AsRh₂SiSr [I4mm] by PBEsol => E_f -0.90 eV/atom
Mo₅Sn [Cmmm] by PBEsol => E_f 0.14 eV/atom
Ga₈Se₅Te₃ [Cm], free-standing 2D crystal, number of layers: 1 by rVV10 => E_f -0.38 eV/atom
AgCuF₃ [Pnma] by r2SCAN (remark: doubtful: it relaxed to a cell whose proportions differ from the given one's by over 8%) => E_f -1.57 eV/atom
CaMg₃O₁₂ [C2] by PBEsol => E_f -1.28 eV/atom
OSrTeZn [P6₃mc] by r2SCAN => E_f -1.83 eV/atom
Y3IrNi2Al3 [P-62m] by SCAN (remark: doubtful: it includes the strain energy of another functional's geometry) => E_f -0.78 eV/atom
In₂Pd [Fddd] by PBEsol => E_f -0.43 eV/atom